DFT results

Al2PAs (P2_1/m) / sX-LDA / calculated lowest direct bandgap 0.712 eV
B2AsSb (P-4m2), shear strain of +1.5% between the [100] and [001] directions / GW (G0W0 from HSE06) / calculated lowest direct bandgap 1.575 eV
Sr3Mg2Cu2As4 (P-3m1) / r2SCAN+SOC / calculated lowest direct bandgap 0.840 eV
KAsF6 (R-3), in the unit cell of KPF6 / HSE06 hybrid DFT / calculated lowest direct bandgap 8.292 eV
Rb2NaInI4 (P2/m), +0.75% equibiaxial strain in (100) / WC / calculated lowest direct bandgap 2.810 eV
CaMg5P4 (P-3m1) / DD-r2SCANH / calculated lowest direct bandgap 3.276 eV
Sr2LaTaO6 (R-3), on the lattice of Ca2LaTaO6 / HSE06 hybrid DFT / calculated lowest direct bandgap 5.739 eV
RbScO2 (P6_3/mmc), under 3 GPa / LDA (VWN) / calculated lowest direct bandgap 3.790 eV
Mg4CdSSe4 (Imm2) / DD-RSH-CAM / calculated lowest direct bandgap 3.956 eV
AgBGeO4 (I-4) / HISS / calculated lowest direct bandgap 5.412 eV
pyrite-type GeN2, under 5 GPa / HSE06 hybrid DFT / calculated lowest direct bandgap 4.616 eV
Pt4Se3S5 (P3m1) / optB88-vdW / calculated lowest direct bandgap 0.576 eV